Calculated properties

We ran ωB97M-V//r²SCAN+rVV10 on H2 adsorbed on methylated amorphous SiO2 (a model of SiOCH), with 2.8 Si-CH3 and 1.4 OH per nm², carrying the product of O-H* + MoO2Br2 → O-MoO2Br* + HBr (1.45 nm² cell) (remark: not checked against measurements; one patch of a glass that a learned potential made; the slab may have a lower form) and found that its molecular adsorption energy (negative if bound) is -0.07 eV.